## HfO2(001) (monoclinic, clean surface), surface O atom (bonded to 2 Hf; level with the adsorbate-free surface's top heavy atom) beside intact adsorbed SiMe2(NMe2)2, coverage 0.95 × 10¹⁴ cm⁻²
r²SCAN+rVV10 results
remark: the surface is metastable, as it has a lower form; a bond of the surface opens
shortest O–Hf bond length: 1.95 Å
longest O–Hf bond length: 2.03 Å